Relaxed structures from a DFT study of a C vacancy near the interface of SiO2 on the polar faces of 4H-SiC (model 3)

They can include metastable forms and reference structures, such as a clean host or a free molecule. Learned potentials proposed many of the starting structures, and made any amorphous part.

A periodic cell (C90H8O62Si119, charge -2), relaxed in r2SCAN:
279
Lattice="11.0972 0 0 -0.4268 11.089 0 -0.2774 0.1456 26.3739" pbc="T T T"
C 8.457 8.958 0.432
Si 10.257 9.433 0.407
C 0.178 0.095 0.584
C 7.119 3.706 0.638
C 4.119 4.514 0.609
C 3.315 7.495 0.563
C 0.421 8.089 0.604
C 5.574 9.76 0.635
C 4.944 1.561 0.689
C 10.063 2.887 0.733
C 1.144 5.188 0.739
C 6.328 6.717 0.732
C 1.983 2.226 0.804
C 9.299 5.945 0.769
C 2.463 10.42 0.792
Si 2.865 5.752 1.249
Si 8.052 7.282 1.245
Si 7.423 10.47 1.238
Si 9.799 1.035 1.293
Si 6.697 1.9 1.282
Si 3.71 2.786 1.271
Si 0.681 3.457 1.338
Si 8.835 4.197 1.284
Si 5.866 4.983 1.274
Si -0.104 6.453 1.333
Si 5.079 8.011 1.25
Si 2.041 8.671 1.306
Si 4.22 10.908 1.258
Si 1.654 0.522 1.577
C 9.773 1.283 3.229
C 6.733 2.048 3.21
C 3.745 2.788 3.185
C 0.755 3.513 3.229
C 8.863 4.243 3.189
C 5.879 4.998 3.169
C 2.901 5.752 3.161
C -0.082 6.476 3.219
C 8.041 7.247 3.164
C 5.04 7.98 3.156
C 2.058 8.686 3.207
C 7.225 10.218 3.163
C 4.197 10.913 3.182
C 10.19 9.435 3.253
C 1.635 0.554 3.377
Si 6.348 0.313 3.8
Si 8.462 2.508 3.802
Si 5.465 3.277 3.807
Si 2.47 4.022 3.808
Si 10.573 4.756 3.826
Si 7.602 5.511 3.78
Si 4.612 6.248 3.782
Si 1.621 6.972 3.825
Si 9.752 7.762 3.799
Si 6.771 8.487 3.76
Si 3.76 9.195 3.81
Si 8.941 10.635 3.816
Si 3.362 1.059 3.857
Si 0.334 1.8 3.889
Si 0.735 9.886 3.865
C 6.327 0.308 5.722
C 8.459 2.528 5.722
C 5.462 3.282 5.72
C 2.481 4.022 5.723
C 10.591 4.754 5.736
C 7.599 5.497 5.702
C 4.611 6.24 5.7
C 1.631 6.972 5.737
C 9.74 7.7 5.74
C 6.751 8.456 5.695
C 3.762 9.19 5.727
C 3.353 1.062 5.758
C 0.354 1.801 5.782
C 0.792 9.918 5.787
C 8.89 10.665 5.755
Si 6.747 2.037 6.319
Si 3.763 2.792 6.344
Si 8.881 4.26 6.322
Si 5.89 5.007 6.317
Si 2.909 5.746 6.339
Si -0.081 6.485 6.35
Si 8.035 7.223 6.32
Si 5.046 7.962 6.323
Si 7.189 10.169 6.335
Si 4.2 10.909 6.348
Si 1.637 0.559 6.375
Si 9.736 1.292 6.352
Si 0.777 3.528 6.359
Si 2.061 8.693 6.37
Si 10.167 9.428 6.356
C 6.745 2.032 8.223
C 3.756 2.786 8.243
C 8.894 4.264 8.224
C 5.888 5.004 8.223
C 8.036 7.22 8.232
C 5.038 7.95 8.239
C 7.181 10.153 8.248
C 1.632 0.565 8.29
C 9.742 1.295 8.251
C 0.785 3.529 8.265
C 2.909 5.741 8.25
C -0.064 6.489 8.264
C 2.062 8.688 8.283
C 10.172 9.431 8.284
C 4.188 10.904 8.252
Si 8.034 0.794 8.842
Si 7.179 3.767 8.814
Si 6.334 6.73 8.844
Si -0.084 0.068 8.905
Si 5.029 1.548 8.851
Si 2.063 2.295 8.897
Si 10.169 3.017 8.854
Si 4.178 4.505 8.863
Si 1.205 5.255 8.889
Si 9.323 5.996 8.853
Si 3.334 7.455 8.894
Si 0.354 8.211 8.918
Si 8.47 8.931 8.892
Si 5.473 9.671 8.864
Si 2.484 10.414 8.896
C 8.027 0.782 10.731
C 10.172 3.006 10.748
C 7.184 3.767 10.693
C 6.341 6.728 10.738
C -0.089 0.076 10.836
C 5.019 1.545 10.751
C 2.068 2.3 10.822
C 4.17 4.502 10.774
C 1.201 5.255 10.806
C 9.341 5.997 10.756
C 3.326 7.446 10.825
C 8.479 8.919 10.829
C 5.468 9.661 10.768
C 2.483 10.417 10.808
C 0.361 8.223 10.861
Si 6.746 2.033 11.274
Si 8.904 4.261 11.295
Si 5.899 4.999 11.294
Si 1.632 0.569 11.425
Si 9.692 1.304 11.411
Si 0.763 3.528 11.398
Si -0.062 6.491 11.449
Si 8.048 7.173 11.419
Si 5.049 7.93 11.382
Si 7.179 10.152 11.381
Si 4.199 10.902 11.384
Si 3.784 2.79 11.45
Si 2.898 5.715 11.46
Si 2.075 8.708 11.478
Si 10.172 9.451 11.501
C 6.742 2.011 13.094
C 8.93 4.27 13.126
C 5.883 5 13.119
C 1.634 0.6 13.32
C 0.734 3.531 13.291
C 5.054 7.891 13.271
C 7.165 10.128 13.275
C 4.221 10.897 13.284
C 9.639 1.315 13.353
C 3.818 2.794 13.45
C 2.892 5.69 13.441
C -0.038 6.5 13.385
C 8.053 7.126 13.359
C 2.106 8.733 13.431
C 10.177 9.476 13.486
Si 6.352 0.353 13.787
Si 0.267 1.806 13.833
Si 6.767 8.366 13.842
Si 3.387 1.036 13.916
Si 8.311 2.67 13.852
Si 5.673 3.315 13.885
Si 10.537 4.771 13.881
Si 7.563 5.282 13.873
Si 4.661 6.146 13.869
Si 2.415 3.927 14.036
Si 1.675 7.007 14.035
Si 9.74 7.697 14.012
Si 3.88 9.172 13.962
Si 8.802 10.681 14.009
Si 0.831 10.005 14.062
C 7.191 3.745 15.108
O 6.483 0.592 15.415
O 3.45 0.85 15.546
O 0.129 1.861 15.452
O 10.232 4.822 15.522
O 4.885 5.917 15.49
H 9.723 7.658 15.497
O 6.733 8.261 15.474
O 4.247 9.146 15.605
O 2.078 3.645 15.68
O 1.793 7.199 15.683
O 1.037 10.25 15.717
O 8.48 10.718 15.659
H 7.197 3.741 16.194
Si 1.047 2.646 16.515
Si 5.571 8.739 16.493
Si 7.128 11.117 16.487
Si 2.424 0.169 16.594
Si 10.534 4.861 17.106
Si 4.739 6.027 17.088
Si 1.881 6.744 17.233
O 1.737 1.451 17.344
O 6.307 9.951 17.289
O 0.027 3.408 17.516
O 0.614 5.846 17.503
O 3.201 5.867 17.501
O 5.241 7.52 17.506
O 7.916 1.153 17.589
O 2.734 10.529 17.823
O 5.521 4.845 17.859
O 9.347 5.428 18.053
O 1.829 7.83 18.432
Si 7.607 1.63 19.082
O 7.046 3.143 19.102
Si 5.736 4.091 19.277
Si 2.563 10.502 19.434
Si 9.602 6.185 19.496
O 10.528 7.537 19.464
O 4.482 3.149 19.701
Si 0.906 8.179 19.737
O 6.541 0.659 19.841
O 1.129 9.804 19.814
O 3.801 9.573 19.928
O 8.942 1.496 19.984
O 8.146 6.664 19.971
O 3.083 0.903 20.093
O 5.994 5.205 20.413
O 5.87 7.867 20.44
O 10.264 5.045 20.455
Si 3.816 2.162 20.819
Si 6.774 6.577 20.813
Si 4.744 8.86 21.035
O 1.354 7.627 21.193
Si 6.189 0.518 21.41
Si 9.146 1.485 21.581
O 4.998 1.532 21.761
O 2.853 3.01 21.779
O 5.491 10.088 21.802
O 9.426 3.001 22.015
Si 10.248 4.406 21.953
O 3.825 8.004 22.016
O 10.053 0.329 22.119
O 2.717 5.641 22.052
O 7.539 1.094 22.283
Si 2.451 7.218 22.321
O 7.112 6.518 22.378
O 0.627 4.115 22.501
Si 2.23 4.224 22.663
O 9.506 5.47 22.878
O 8.277 9.802 23.414
Si 8.186 6.135 23.531
Si 9.581 10.819 23.756
O 2.037 7.567 23.866
O 0.429 0.397 23.998
Si 7.495 1.033 24.089
O 2.656 4.21 24.22
O 7.16 2.532 24.428
O 8.706 7.373 24.373
O 9.028 0.887 24.512
O 7.555 5.072 24.539
O 5.844 11.159 24.46
O 5.189 4.009 24.613
O 4.001 9.087 24.63
O 4.096 6.367 24.716
O 6.506 8.647 24.697
Si 8.172 8.861 24.83
Si 3.225 7.718 25.05
O 9.868 9.59 24.998
Si 3.889 4.801 25.13
Si 6.7 3.874 25.181
Si 5.404 9.709 25.187
Si 0.995 0.619 25.478
O 1.525 2.165 25.712
O 1.866 10.691 25.719
H 0.382 7.975 25.936
H 4.691 1.684 25.967
H 9.833 3.05 26.008
H 0.815 5.329 26.013
H 6.064 6.871 26.012
H 9.093 6.107 26.056

A periodic cell (C90H8O62Si119, charge -2), relaxed in r2SCAN:
279
Lattice="11.0972 0 0 -0.4268 11.089 0 -0.2774 0.1456 26.3739" pbc="T T T"
C 4.115 4.504 0.618
C 3.283 7.48 0.575
C 5.502 9.719 0.604
C 4.936 1.559 0.715
C 7.113 3.729 0.732
C 0.11 0.045 0.762
C 1.934 2.204 0.772
C 10.065 2.952 0.758
C 1.133 5.207 0.756
C 9.274 5.977 0.806
C 6.318 6.733 0.756
C 0.343 8.166 0.81
C 8.527 9.075 0.766
C 2.431 10.413 0.848
Si 7.369 10.745 1.006
Si 9.752 1.137 1.334
Si 3.682 2.773 1.251
Si 0.673 3.475 1.341
Si 8.819 4.228 1.336
Si 5.854 4.993 1.309
Si 2.857 5.748 1.258
Si 8.025 7.292 1.33
Si 5.051 8.025 1.259
Si 4.206 10.89 1.251
Si 6.676 1.909 1.367
Si -0.119 6.458 1.369
Si 2.039 8.664 1.357
Si 10.235 9.462 1.396
Si 1.65 0.549 1.624
C 3.717 2.792 3.186
C 0.743 3.522 3.243
C 8.849 4.261 3.236
C 5.856 5.016 3.204
C 2.886 5.757 3.179
C 8.019 7.256 3.226
C 5.022 7.987 3.176
C 7.198 10.244 3.199
C 4.182 10.916 3.196
C 9.76 1.312 3.276
C 6.705 2.065 3.268
C -0.1 6.479 3.26
C 2.049 8.687 3.259
C 10.184 9.456 3.289
C 1.627 0.568 3.422
Si 6.332 0.313 3.83
Si 8.437 2.526 3.845
Si 5.435 3.291 3.831
Si 2.455 4.028 3.825
Si 7.575 5.516 3.826
Si 4.593 6.263 3.809
Si 6.746 8.528 3.78
Si 3.757 9.204 3.84
Si 3.359 1.068 3.881
Si 0.321 1.818 3.924
Si 10.559 4.756 3.861
Si 1.611 6.97 3.86
Si 9.725 7.731 3.865
Si 0.772 9.91 3.935
Si 8.866 10.684 3.864
C 5.436 3.292 5.744
C 2.462 4.029 5.743
C 7.578 5.504 5.739
C 4.589 6.25 5.726
C 6.727 8.462 5.724
C 6.302 0.319 5.756
C 3.338 1.07 5.783
C 0.338 1.813 5.814
C 8.439 2.537 5.758
C 10.573 4.761 5.767
C 1.613 6.975 5.767
C 9.724 7.72 5.772
C 3.744 9.2 5.755
C 0.769 9.925 5.824
C 8.881 10.67 5.784
Si 6.721 2.045 6.346
Si 5.865 5.016 6.345
Si 8.005 7.234 6.35
Si 1.622 0.576 6.405
Si 9.721 1.305 6.382
Si 3.742 2.8 6.37
Si 0.762 3.539 6.389
Si 8.861 4.267 6.355
Si 2.893 5.749 6.366
Si -0.095 6.489 6.381
Si 5.026 7.969 6.351
Si 2.049 8.695 6.4
Si 10.148 9.441 6.407
Si 7.163 10.175 6.357
Si 4.182 10.918 6.378
C 6.721 2.041 8.246
C 5.865 5.011 8.246
C 1.61 0.572 8.312
C 9.72 1.302 8.273
C 3.733 2.793 8.265
C 0.764 3.537 8.29
C 8.872 4.271 8.251
C 2.886 5.746 8.273
C -0.087 6.496 8.286
C 8.016 7.227 8.254
C 5.015 7.957 8.261
C 2.04 8.695 8.305
C 10.151 9.439 8.313
C 7.16 10.161 8.267
C 4.164 10.911 8.276
Si 7.156 3.774 8.837
Si 10.992 0.077 8.931
Si 8.01 0.802 8.863
Si 5.005 1.556 8.874
Si 2.042 2.302 8.922
Si 10.147 3.025 8.878
Si 4.155 4.511 8.887
Si 1.183 5.261 8.913
Si 9.3 6.002 8.878
Si 6.311 6.736 8.866
Si 3.313 7.46 8.917
Si 0.333 8.216 8.944
Si 8.445 8.938 8.916
Si 5.449 9.679 8.883
Si 2.462 10.421 8.919
C 8.002 0.787 10.746
C 7.16 3.772 10.71
C 4.993 1.552 10.768
C 2.044 2.305 10.841
C 10.148 3.011 10.767
C 4.145 4.507 10.792
C 1.175 5.26 10.823
C 9.317 6.002 10.775
C 6.318 6.733 10.755
C 3.3 7.451 10.84
C 8.455 8.923 10.842
C 5.443 9.667 10.779
C 2.455 10.422 10.823
C -0.114 0.082 10.853
C 0.337 8.226 10.877
Si 6.721 2.038 11.29
Si 8.878 4.265 11.313
Si 5.874 5.003 11.311
Si 1.606 0.575 11.444
Si 9.666 1.31 11.43
Si 0.738 3.533 11.418
Si 8.023 7.177 11.438
Si 5.024 7.937 11.393
Si 7.154 10.155 11.39
Si 4.17 10.907 11.396
Si 3.76 2.796 11.472
Si 2.871 5.72 11.476
Si -0.088 6.496 11.468
Si 2.05 8.713 11.496
Si 10.148 9.454 11.516
C 6.714 2.014 13.106
C 8.903 4.272 13.14
C 5.856 5.004 13.132
C 1.606 0.605 13.333
C 0.707 3.535 13.306
C 5.027 7.899 13.274
C 7.138 10.126 13.272
C 4.189 10.899 13.287
C 9.611 1.317 13.365
C 2.862 5.694 13.446
C -0.065 6.503 13.398
C 8.027 7.128 13.373
C 2.079 8.738 13.441
C 3.791 2.797 13.466
C 10.152 9.477 13.488
Si 6.321 0.349 13.78
Si 0.239 1.81 13.849
Si 3.359 1.038 13.93
Si 8.283 2.672 13.868
Si 5.647 3.318 13.9
Si 10.509 4.774 13.894
Si 7.535 5.284 13.889
Si 4.63 6.156 13.865
Si 6.739 8.368 13.851
Si 1.648 7.012 14.044
Si 9.713 7.701 14.024
Si 3.853 9.176 13.973
Si 8.776 10.677 14.005
Si 2.387 3.931 14.052
Si 0.801 10.009 14.072
C 7.164 3.747 15.12
O 6.436 0.558 15.401
O 0.096 1.872 15.466
O 10.198 4.826 15.527
O 4.844 5.953 15.479
H 9.699 7.668 15.509
O 6.701 8.256 15.479
O 3.417 0.845 15.556
O 4.221 9.147 15.612
O 8.452 10.683 15.643
O 2.049 3.649 15.692
O 1.77 7.21 15.687
O 0.995 10.255 15.723
H 7.17 3.739 16.205
Si 1.015 2.654 16.532
Si 5.544 8.741 16.504
Si 7.101 11.104 16.46
Si 2.387 0.168 16.604
Si 10.5 4.875 17.112
Si 4.702 6.037 17.075
Si 1.854 6.751 17.236
O 6.294 9.948 17.289
O 1.707 1.454 17.352
O 7.902 1.202 17.467
O -0.003 3.425 17.525
O 0.579 5.865 17.497
O 3.168 5.866 17.495
O 5.21 7.522 17.515
O 5.49 4.826 17.774
O 2.692 10.503 17.815
O 9.31 5.474 18.037
O 1.813 7.833 18.433
Si 7.599 1.651 18.971
O 7.032 3.166 19.005
Si 5.699 4.062 19.186
Si 2.574 10.484 19.432
Si 9.618 6.214 19.48
O 10.499 7.596 19.456
O 4.447 3.12 19.595
O 6.514 0.668 19.676
O 9.001 1.579 19.772
Si 0.903 8.17 19.75
O 3.84 9.575 19.889
O 1.155 9.782 19.865
O 3.05 0.893 20.058
O 8.166 6.601 20.051
O 10.426 5.097 20.347
O 5.925 5.188 20.311
O 5.889 7.83 20.498
Si 3.829 2.142 20.751
Si 6.742 6.492 20.805
Si 4.785 8.898 21.022
O 1.362 7.551 21.179
Si 6.274 0.581 21.3
Si 9.081 1.6 21.39
O 5.01 1.515 21.659
O 2.888 3.012 21.723
O 5.598 10.126 21.702
O 9.526 3.069 21.845
Si 10.366 4.439 21.831
O 10.106 0.487 21.93
O 7.591 1.251 21.945
O 3.812 8.091 22.008
O 2.85 5.646 22.061
Si 2.492 7.212 22.304
O 7.019 6.266 22.378
O 0.713 4.181 22.475
Si 2.321 4.224 22.633
O 9.561 5.496 22.716
O 8.923 9.42 23.221
Si 8.177 5.86 23.436
Si 9.519 10.924 23.413
O 2.034 7.5 23.854
O -0.131 11.078 24.117
O 2.746 4.136 24.197
O 8.882 0.644 24.276
O 8.542 7.125 24.327
O 7.761 4.701 24.439
Si 8.13 8.661 24.431
O 5.703 11.125 24.415
O 6.529 8.722 24.541
O 3.986 8.997 24.6
O 5.291 3.993 24.654
O 4.111 6.329 24.743
O 7.215 2.263 24.916
Si 3.951 4.754 25.131
Si 3.199 7.659 25.054
Si 5.338 9.71 25.148
Si 7.486 0.689 25.162
Si 6.769 3.734 25.277
Si 0.836 0.407 25.583
O 1.365 1.99 25.714
O 8.787 9.261 25.757
O 1.773 10.57 25.782
H 4.727 1.688 25.994
H 9.807 3.116 26.033
H 0.799 5.354 26.03
H 6.076 6.874 26.034
H 9.044 6.13 26.091
H 0.053 8.33 26.087

A periodic cell (C90H8O62Si119, charge -1, net moment 1 μB), relaxed in r2SCAN:
279
Lattice="11.0972 0 0 -0.4268 11.089 0 -0.2774 0.1456 26.3739" pbc="T T T"
Si 10.252 9.432 0.447
C 8.465 8.917 0.463
C 0.13 0.114 0.593
C 7.128 3.757 0.635
C 4.124 4.518 0.606
C 3.322 7.506 0.564
C 0.428 8.1 0.609
C 5.584 9.771 0.637
C 4.996 1.563 0.686
C 10.074 2.924 0.718
C 1.153 5.2 0.733
C 6.33 6.727 0.735
C 1.991 2.224 0.788
C 9.312 5.953 0.772
C 2.453 10.434 0.786
Si 9.776 1.114 1.283
Si 6.7 2.035 1.304
Si 3.721 2.79 1.266
Si 0.701 3.473 1.335
Si 8.849 4.224 1.292
Si 5.857 5.006 1.281
Si 2.871 5.757 1.252
Si -0.094 6.462 1.337
Si 8.056 7.251 1.27
Si 5.074 8.003 1.261
Si 2.046 8.678 1.311
Si 7.388 10.258 1.268
Si 4.217 10.918 1.265
Si 1.639 0.531 1.576
C 9.754 1.271 3.199
C 6.74 2.04 3.196
C 3.745 2.782 3.176
C 0.753 3.509 3.222
C 8.866 4.24 3.189
C 5.878 4.995 3.171
C 2.901 5.749 3.16
C -0.079 6.474 3.219
C 8.04 7.232 3.176
C 5.038 7.973 3.16
C 2.058 8.685 3.206
C 10.187 9.427 3.235
C 7.22 10.183 3.17
C 4.194 10.909 3.178
C 1.629 0.551 3.371
Si 6.343 0.299 3.801
Si 8.465 2.509 3.809
Si 5.457 3.275 3.811
Si 2.47 4.019 3.81
Si 10.577 4.756 3.831
Si 7.602 5.501 3.795
Si 4.607 6.241 3.793
Si 1.622 6.969 3.831
Si 9.754 7.754 3.807
Si 6.764 8.458 3.789
Si 3.757 9.188 3.818
Si 8.942 10.619 3.823
Si 3.357 1.056 3.859
Si 0.33 1.794 3.881
Si 0.732 9.88 3.865
C 6.329 0.301 5.712
C 8.46 2.521 5.717
C 5.464 3.272 5.713
C 2.48 4.015 5.718
C 10.591 4.75 5.733
C 7.599 5.489 5.706
C 4.61 6.233 5.702
C 1.631 6.967 5.736
C 9.739 7.697 5.74
C 6.748 8.444 5.705
C 3.761 9.185 5.726
C 8.888 10.658 5.748
C 3.35 1.056 5.753
C 0.345 1.795 5.769
C 0.788 9.912 5.781
Si 6.748 2.03 6.323
Si 3.761 2.785 6.347
Si 8.883 4.255 6.329
Si 5.89 5.001 6.323
Si 2.907 5.739 6.345
Si 8.036 7.215 6.331
Si 5.042 7.954 6.335
Si 7.187 10.16 6.34
Si 1.632 0.553 6.374
Si 9.734 1.286 6.357
Si 0.775 3.523 6.36
Si -0.081 6.481 6.356
Si 2.058 8.688 6.374
Si 10.167 9.421 6.364
Si 4.197 10.903 6.35
C 9.74 1.289 8.246
C 6.745 2.026 8.218
C 3.756 2.781 8.238
C 8.893 4.258 8.223
C 5.887 4.997 8.221
C 2.907 5.735 8.249
C 8.035 7.213 8.233
C 5.035 7.945 8.24
C 7.179 10.148 8.244
C 4.188 10.9 8.247
C 1.629 0.561 8.283
C 0.784 3.523 8.26
C -0.065 6.484 8.262
C 2.06 8.684 8.281
C 10.17 9.427 8.282
Si 8.033 0.789 8.845
Si 7.178 3.762 8.817
Si 6.332 6.724 8.848
Si -0.085 0.063 8.908
Si 5.028 1.544 8.853
Si 2.062 2.29 8.898
Si 10.169 3.012 8.856
Si 4.176 4.5 8.867
Si 1.204 5.25 8.892
Si 9.322 5.99 8.858
Si 3.331 7.45 8.899
Si 0.352 8.206 8.922
Si 8.469 8.926 8.897
Si 5.471 9.666 8.867
Si 2.482 10.41 8.896
C 8.025 0.777 10.728
C 5.018 1.542 10.747
C 10.171 3.002 10.745
C 7.183 3.762 10.69
C 6.34 6.724 10.738
C -0.09 0.073 10.833
C 2.067 2.296 10.818
C 4.169 4.498 10.772
C 1.2 5.25 10.804
C 9.341 5.992 10.755
C 3.324 7.442 10.823
C 8.477 8.915 10.827
C 5.467 9.657 10.766
C 2.481 10.414 10.804
C 0.359 8.219 10.858
Si 6.745 2.029 11.274
Si 8.903 4.256 11.297
Si 5.897 4.994 11.296
Si 1.631 0.566 11.426
Si 9.691 1.3 11.413
Si 0.762 3.524 11.399
Si 8.047 7.169 11.422
Si 5.047 7.926 11.384
Si 7.178 10.148 11.383
Si 4.197 10.899 11.384
Si 3.783 2.787 11.452
Si 2.897 5.712 11.463
Si -0.063 6.487 11.451
Si 2.073 8.705 11.48
Si 10.171 9.447 11.504
C 6.741 2.008 13.092
C 8.929 4.267 13.125
C 5.881 4.997 13.119
C 1.633 0.597 13.318
C 0.733 3.528 13.289
C 5.053 7.889 13.27
C 7.164 10.125 13.273
C 4.219 10.895 13.28
C 9.638 1.311 13.35
C 3.816 2.791 13.446
C 2.891 5.687 13.439
C -0.039 6.497 13.383
C 8.051 7.123 13.359
C 2.105 8.731 13.428
C 10.176 9.473 13.484
Si 6.351 0.351 13.786
Si 0.266 1.804 13.833
Si 6.766 8.364 13.844
Si 3.386 1.033 13.914
Si 8.31 2.667 13.853
Si 5.672 3.312 13.884
Si 10.536 4.768 13.881
Si 7.562 5.278 13.874
Si 4.66 6.144 13.87
Si 2.413 3.925 14.035
Si 1.674 7.005 14.035
Si 9.739 7.694 14.012
Si 3.879 9.17 13.961
Si 8.801 10.678 14.009
Si 0.83 10.002 14.062
C 7.19 3.742 15.107
O 6.483 0.591 15.412
O 3.449 0.849 15.544
O 0.126 1.862 15.451
O 10.23 4.821 15.519
O 4.885 5.918 15.49
H 9.722 7.656 15.497
O 6.731 8.262 15.475
O 4.246 9.149 15.602
O 2.077 3.644 15.677
O 1.795 7.2 15.68
O 1.037 10.248 15.715
O 8.479 10.716 15.657
H 7.195 3.738 16.193
Si 1.046 2.646 16.515
Si 5.568 8.743 16.493
Si 7.128 11.117 16.484
Si 2.423 0.169 16.592
Si 10.533 4.863 17.104
Si 4.736 6.033 17.088
Si 1.88 6.746 17.231
O 1.736 1.45 17.342
O 6.306 9.954 17.288
O 0.028 3.412 17.515
O 0.608 5.856 17.499
O 3.197 5.866 17.499
O 5.233 7.526 17.506
O 7.917 1.159 17.581
O 2.734 10.53 17.822
O 5.523 4.858 17.865
O 9.344 5.43 18.05
O 1.833 7.832 18.433
Si 7.606 1.641 19.07
O 7.042 3.15 19.1
Si 5.735 4.102 19.279
Si 2.561 10.509 19.431
Si 9.604 6.191 19.487
O 10.53 7.542 19.465
O 4.481 3.161 19.704
Si 0.907 8.184 19.733
O 6.547 0.664 19.834
O 1.13 9.808 19.817
O 3.803 9.587 19.933
O 8.941 1.517 19.977
O 8.15 6.669 19.972
O 3.079 0.912 20.091
O 10.268 5.05 20.449
O 6 5.207 20.424
O 5.868 7.871 20.443
Si 3.814 2.169 20.813
Si 6.778 6.583 20.81
Si 4.746 8.869 21.033
O 1.356 7.633 21.194
Si 6.184 0.523 21.396
Si 9.147 1.507 21.567
O 4.996 1.536 21.757
O 2.859 3.015 21.786
O 5.499 10.095 21.804
Si 10.257 4.417 21.944
O 9.425 3.016 22.023
O 3.828 8.023 22.028
O 10.045 0.346 22.111
O 2.727 5.652 22.063
O 7.532 1.109 22.283
Si 2.455 7.231 22.317
O 7.123 6.539 22.381
O 0.632 4.122 22.502
Si 2.234 4.232 22.659
O 9.523 5.485 22.875
O 8.322 9.751 23.373
Si 8.201 6.144 23.519
Si 9.572 10.812 23.727
O 2.044 7.578 23.87
O 0.419 0.375 23.99
Si 7.489 1.05 24.067
O 2.656 4.219 24.223
O 8.717 7.359 24.402
O 9.011 0.858 24.5
O 7.174 2.536 24.468
O 7.568 5.079 24.53
O 5.842 11.176 24.46
O 5.193 4.015 24.614
O 4.109 6.379 24.724
O 6.532 8.673 24.702
O 4.01 9.101 24.65
Si 8.2 8.855 24.816
Si 3.229 7.725 25.045
O 9.835 9.602 25.037
Si 3.89 4.811 25.122
Si 6.705 3.897 25.17
Si 5.417 9.725 25.171
Si 0.968 0.617 25.469
O 1.511 2.158 25.703
O 1.834 10.688 25.721
H 0.379 7.997 25.936
H 4.732 1.693 25.963
H 9.845 3.089 25.994
H 0.823 5.342 26.007
H 6.071 6.877 26.015
H 9.092 6.116 26.059
